DFT results

## trigonal GeSb₄Te₇, (0001) plane strained biaxially by +2%
rVV10 results
lattice parameter a: 4.465 Å
c-axis length: 23.43 Å
density: 5.962 g/cm3
mean nearest-neighbor separation: 3.096 Å
shortest center-to-vertex distance in the Sb coordination polyhedron: 3.078 Å
longest Sb–X distance (X = first-shell neighbor): 3.267 Å
experiment: unstrained GeSb4Te7 (hexagonal, P-3m1): a = 4.21, c = 23.65 Å; unstrained GeSb4Te7 (trigonal, P-3m1): density 6.503 g/cm³ (calculated from lattice parameters)